Simulation summary

compound	symmetry	system	functional	remark	substitution energy [eV]
MgNOSc	P4/mmm, tetragonal	Y atom occupying a Sc lattice site (Y_Sc), site fraction 1/8	MACE-MPA-0 (machine-learned potential)	-	1.0
AsGa6N4P	P3m1, trigonal	Fe atom occupying a Ga lattice site (Fe_Ga) (site 5 of 6), site fraction 1/18	MACE-MPA-0 (machine-learned potential)	-	1.7
Co3SiTi2	P63/mmc, hexagonal	Hf atom occupying a Ti lattice site (Hf_Ti), site fraction 1/12	SevenNet-l3i5 (machine-learned potential)	-	-0.1
La3Sb5Ti	P63/mcm, hexagonal	Hf atom occupying a Ti lattice site (Hf_Ti), site fraction 1/4	rev-vdW-DF2	doubtful: it includes the strain energy of another functional's geometry	-0.3
GeSiZr3	C2/m, monoclinic	Sn atom occupying a Si lattice site (Sn_Si), site fraction 1/6	LDA	doubtful: it includes the strain energy of another functional's geometry	1.3
BaBi3Pt	P1, triclinic	La atom occupying a Ba lattice site (La_Ba), site fraction 1/6	vdW-DF3-opt1	doubtful: it includes the strain energy of another functional's geometry	0.3
4Hb-TaS2	P63/mmc	I substituting for S (site 1 of 2), 1 in 24	HSE06+D3(BJ)	-	1.0
AlCoGa4	I4/mcm, tetragonal	Pb atom occupying an Al lattice site (Pb_Al), site fraction 1/4	r2SCAN	-	1.6
wolframite-type MgWO4	P2/c	Sb substituting for W, 1 in 4	vdW-DF-cx	doubtful: it includes the strain energy of another functional's geometry	6.4
AuGa2	I4/mmm, tetragonal	Zn atom occupying a Ga lattice site (Zn_Ga), 1-in-16 doping, with -1% equibiaxial strain parallel to (001)	vdW-DF-C09	doubtful: it includes the strain energy of another functional's geometry	0.2
two-layer pseudowollastonite (calcium metasilicate)	-	Nb atom occupying a Si lattice site (Nb_Si) (site 1 of 2), site fraction 1/6	PBEsol	doubtful: two programs disagree under PBEsol	3.2
L21 AlCu2Ti	-	Sb atom occupying a Cu lattice site (Sb_Cu), site fraction 1/16	LDA	doubtful: it includes the strain energy of another functional's geometry	2.3
NiPd3	I4/mmm, tetragonal	Mn atom occupying a Ni lattice site (Mn_Ni), site fraction 1/8	PET-OMat-S (machine-learned potential)	-	-1.0
cubic stannic oxide	Pa-3, cubic	As atom occupying an O lattice site (As_O), site fraction 1/16	MACE-MPA-0 (machine-learned potential)	-	6.5
BiLa5Rh2	Fmmm, orthorhombic	Pb atom occupying a Bi lattice site (Pb_Bi), site fraction 1/4	r2SCAN	-	0.6
WMoSe2Te2	P-3m1	Nb substituting for W, 1 in 6	mBEEF	doubtful: it includes the strain energy of another functional's geometry	-1.3
Ba2CuPtZn6	R-3m, rhombohedral	Ga atom occupying a Zn lattice site (Ga_Zn), site fraction 1/18	r2SCAN	-	-0.3
AgBHg2S4	Pmn21, orthorhombic	Au atom occupying a Hg lattice site (Au_Hg), site fraction 1/8	PBEsol	-	0.9
C4Hf3NZr2	R-3m, rhombohedral	P atom occupying a N lattice site (P_N), site fraction 1/4	r2SCAN+rVV10	-	2.9
BaBiFMg	P4/nmm, tetragonal	Fe atom occupying a Mg lattice site (Fe_Mg), site fraction 1/8	HSE06	doubtful: it includes the strain energy of another functional's geometry	1.3
AgAl4Co2	R3m, rhombohedral	Pt atom occupying a Co lattice site (Pt_Co) (3-fold site), site fraction 1/8	r2SCAN	doubtful: it includes the strain energy of another functional's geometry	-1.6
PtPd3	P-6m2	Ir substituting for Pt, 1 in 9	SevenNet-l3i5 (machine-learned potential)	-	0.4
AsNaSSe	Cc, monoclinic	Rb atom occupying a Na lattice site (Rb_Na), site fraction 1/8	HSE06	doubtful: it includes the strain energy of another functional's geometry	0.1
Hf2NbSb	P4/mmm, tetragonal	Ti atom occupying a Nb lattice site (Ti_Nb), site fraction 1/8	BLYP	doubtful: it includes the strain energy of another functional's geometry	0.1
6H-BaFeO3	P63/mmc	Re substituting for Fe (site 1 of 2), 1 in 6	r2SCAN	-	-1.7
In3N7Sc4	Imm2, orthorhombic	As atom occupying a N lattice site (As_N) (site 3 of 7), site fraction 1/14	LDA	doubtful: it includes the strain energy of another functional's geometry	4.1
Ca5Pt2	P-1	Y substituting for Ca (10-fold site), 1 in 20	MACE-MPA-0 (machine-learned potential)	-	0.0
ordered Sc0.25In0.25Al0.5N	C2/m, monoclinic	Hg atom occupying an Al lattice site (Hg_Al), site fraction 1/8	HSE06	-	7.9
D022 Pd3V	I4/mmm, tetragonal	Pb atom occupying a Pd lattice site (Pb_Pd) (site 1 of 2), site fraction 1/24	PET-OMat-S (machine-learned potential)	-	0.8
HfSe6TaZr	P3m1, trigonal	Bi atom occupying a Ta lattice site (Bi_Ta), site fraction 1/4	r2SCAN+D3(BJ)	-	1.5
Mg2CdZn2O5	I-4m2	Au substituting for Mg, 1 in 10	PET-OMat-S (machine-learned potential)	-	6.2
ScZrBi	I4/mmm	Hf substituting for Zr, 1 in 10	PET-MAD-S 1.6 (machine-learned potential)	-	0.3